Y2Zn2Al (space group Cmmm) / r²SCAN / calculated band gap E$_{g}$ 0.00 eV
Rb$_{2}$CmF$_{6}$ (space group P$\bar{6}$2m) / HSE / calculated band gap E$_{g}$ 1.90 eV
Fe$_{7}$MnSr$_{7}$BaO$_{24}$ (space group R3m) / HSE / calculated band gap E$_{g}$ 0.00 eV
ZrTa2Ir9 (space group P4/mmm) / r²SCAN / calculated band gap E$_{g}$ 0.00 eV